At the harmonic transition-state theory on optB88-vdW//rev-vdW-DF2 level, F loss from TaF3* to give TaF2* and F* on the N-terminated (10-11) facet of epsilon-TaN (remark: the same calculation in rev-vdW-DF2 missed its lab check on barriers) shows a log10(k_f/s⁻¹) at 200 °C of 8.4, a log10(k_f/s⁻¹) at 300 °C of 9.1, a log10(k_f/s⁻¹) at 400 °C of 9.7, a log10 of the reverse rate constant in s⁻¹ at 300 °C, per site at unit coverages of 4.3 and a log10 of the reactive sticking coefficient at 300 °C of 0.0.
At the harmonic transition-state theory on RPBE//rev-vdW-DF2 level, the reaction SiH3I* → SiH3* + I* on Si-terminated NbSi2(10-12) (remark: it probably has a faster way to split; the reactant is unbound in this method, so this means little) shows a log10(k_f/s⁻¹) at 200 °C of 9.0, a log10(k_f/s⁻¹) at 300 °C of 9.6 and a log10(k_f/s⁻¹) at 400 °C of 10.0.
According to harmonic transition-state theory on rev-vdW-DF2, splitting of an adsorbed CH species into atomic C and atomic H, both adsorbed on Mo(110) (remark: this method missed its lab check on barriers) has a log10(k_f/s⁻¹) at 200 °C of 2.3, a log10(k_f/s⁻¹) at 300 °C of 4.2, a log10(k_f/s⁻¹) at 400 °C of 5.5 and a log10 of the reverse rate constant in s⁻¹ at 300 °C, per site at unit coverages of 3.6.
According to harmonic transition-state theory on RPBE//rev-vdW-DF2, the reaction RuO(CH2CHCHCH2)* → Ru(CH2CHCHCH2)* + O* on Ru(10-15) (remark: a bond is so stretched that an adsorbate may be little more than its pieces) has a log10(k_f/s⁻¹) at 200 °C of 8.8, a log10(k_f/s⁻¹) at 300 °C of 9.5 and a log10(k_f/s⁻¹) at 400 °C of 9.9.
According to harmonic transition-state theory on optB88-vdW//rev-vdW-DF2, RhF* + H* → Rh* + HF* on RhAl(110) (mixed Al/Rh termination) (remark: the same calculation in rev-vdW-DF2 missed its lab check on barriers; the saddle is only one stage's, and another may be higher; DFT didn't follow the whole path) has a 200 °C forward rate constant per site at unit coverages, log10(k/s⁻¹) of 6.4, a 300 °C forward rate constant per site at unit coverages, log10(k/s⁻¹) of 7.5, a 400 °C forward rate constant per site at unit coverages, log10(k/s⁻¹) of 8.3 and a log10 of the reverse rate constant in s⁻¹ at 300 °C, per site at unit coverages of 11.3.
According to harmonic transition-state theory on rev-vdW-DF2, bond cleavage in adsorbed MoCl2 yielding MoCl* + Cl* on the Mo/Si termination of tetragonal MoSi2(110) (remark: this method missed its lab check on barriers) has a log10(k_f/s⁻¹) at 200 °C of 4.2, a log10(k_f/s⁻¹) at 300 °C of 5.7, a log10(k_f/s⁻¹) at 400 °C of 6.8 and a log10 of the reverse rate constant in s⁻¹ at 300 °C, per site at unit coverages of 10.3.
According to harmonic transition-state theory on optB88-vdW//rev-vdW-DF2, SiCl2F(ads) → SiClF(ads) + Cl(ads) on Ni-terminated δ-Ni2Si(100) (axes b < a < c) (remark: the same calculation in rev-vdW-DF2 missed its lab check on barriers; only an estimate, as no saddle converged) has a log10(k_f/s⁻¹) at 200 °C of 7.9, a log10(k_f/s⁻¹) at 300 °C of 8.7, a log10(k_f/s⁻¹) at 400 °C of 9.3 and a log10 of the reverse rate constant in s⁻¹ at 300 °C, per site at unit coverages of 8.5.
According to harmonic transition-state theory on r²SCAN+rVV10//rev-vdW-DF2, cleavage of chlorine from surface-bound SiClCH3, with SiCH3 and Cl both staying adsorbed, on NiSi2(111) terminated by silicon (remark: the same calculation in rev-vdW-DF2 missed its lab check on barriers) has a log10(k_f/s⁻¹) at 200 °C of 10.4, a log10(k_f/s⁻¹) at 300 °C of 10.8, a log10(k_f/s⁻¹) at 400 °C of 11.1 and a log10 of the reverse rate constant in s⁻¹ at 300 °C, per site at unit coverages of 7.8.
According to harmonic transition-state theory on RPBE//rev-vdW-DF2, the reaction between AlCl2 and Ni(tmeda)Cl2 giving AlCl3 and Ni(tmeda)Cl on the Al/Ni-terminated (110) facet of NiAl (all species adsorbed) (tmeda: tetramethylethylenediamine) (remark: the saddle is only one stage's, and another may be higher; a lower minimum lies just before the saddle; DFT didn't follow the whole path) has a 200 °C forward rate constant per site at unit coverages, log10(k/s⁻¹) of 8.9, a 300 °C forward rate constant per site at unit coverages, log10(k/s⁻¹) of 9.5 and a 400 °C forward rate constant per site at unit coverages, log10(k/s⁻¹) of 9.9.
At the harmonic transition-state theory on rev-vdW-DF2 level, the surface dissociation step CHNH* + * → HCN* + H* on N/Ti-terminated TiN(100) (remark: this method missed its lab check on barriers) shows a log10(k_f/s⁻¹) at 200 °C of -1.6, a log10(k_f/s⁻¹) at 300 °C of 1.0, a log10(k_f/s⁻¹) at 400 °C of 2.9 and a log10 of the reverse rate constant in s⁻¹ at 300 °C, per site at unit coverages of 7.7.
At the harmonic transition-state theory on RPBE//rev-vdW-DF2 level, the reaction MoO2Cl2* + SiH3* → MoO2Cl* + SiH3Cl* on the Si-terminated Mo5Si3(110) surface shows a 200 °C forward rate constant per site at unit coverages, log10(k/s⁻¹) of 1.1, a 300 °C forward rate constant per site at unit coverages, log10(k/s⁻¹) of 3.2, a 400 °C forward rate constant per site at unit coverages, log10(k/s⁻¹) of 4.7 and a log10 of the reverse rate constant in s⁻¹ at 300 °C, per site at unit coverages of 1.2.
At the harmonic transition-state theory on RPBE//rev-vdW-DF2 level, the reaction AlH2Cl* → AlHCl* + H* on Al-terminated Al3Ti(110) shows a log10(k_f/s⁻¹) at 200 °C of 9.7, a log10(k_f/s⁻¹) at 300 °C of 10.4, a log10(k_f/s⁻¹) at 400 °C of 10.9, a log10 of the reverse rate constant in s⁻¹ at 300 °C, per site at unit coverages of 11.0 and a log10 of the reactive sticking coefficient at 300 °C of 0.0.
At the harmonic transition-state theory on rev-vdW-DF2 level, the reaction SiN(CH3)2* → N(CH3)2* + Si* on Si-terminated MnP-type RhSi(011) (axes b < a < c) (remark: this method missed its lab check on barriers) shows a log10(k_f/s⁻¹) at 200 °C of 12.0, a log10(k_f/s⁻¹) at 300 °C of 12.2, a log10(k_f/s⁻¹) at 400 °C of 12.4 and a log10 of the reverse rate constant in s⁻¹ at 300 °C, per site at unit coverages of 10.2.
At the harmonic transition-state theory on RPBE//rev-vdW-DF2 level, the MoBr2(a) + H(a) → MoBr(a) + HBr(a) step on a β-Mo2N(001) slab with both Mo and N in the terminating layer (remark: the program warned about an electronic state; only an estimate, as no saddle converged) shows a 200 °C forward rate constant per site at unit coverages, log10(k/s⁻¹) of -14.5, a 300 °C forward rate constant per site at unit coverages, log10(k/s⁻¹) of -9.7, a 400 °C forward rate constant per site at unit coverages, log10(k/s⁻¹) of -6.4 and a log10 of the reverse rate constant in s⁻¹ at 300 °C, per site at unit coverages of 6.9.
At the harmonic transition-state theory on r²SCAN+rVV10//rev-vdW-DF2 level, the dissociation of CHCCH* into CHC* and CH* on the Ni/Si-terminated NiSi(111) surface precovered with 10.4 Si atoms per nm² (periodic surface cell of 1.16 square nanometres) (remark: the same calculation in rev-vdW-DF2 missed its lab check on clean surfaces' barriers; the surface itself rearranges) shows a log10(k_f/s⁻¹) at 200 °C of -9.5, a log10(k_f/s⁻¹) at 300 °C of -5.4, a log10(k_f/s⁻¹) at 400 °C of -2.6 and a log10 of the reverse rate constant in s⁻¹ at 300 °C, per site at unit coverages of -9.6.
According to harmonic transition-state theory on RPBE//rev-vdW-DF2, CH3C(O)2CHC(CH3)O* → acac* + O* on the Co(0001) surface (acac: acetylacetonate) has a log10(k_f/s⁻¹) at 200 °C of 11.9, a log10(k_f/s⁻¹) at 300 °C of 12.1, a log10(k_f/s⁻¹) at 400 °C of 12.2 and a log10 of the reverse rate constant in s⁻¹ at 300 °C, per site at unit coverages of 5.1.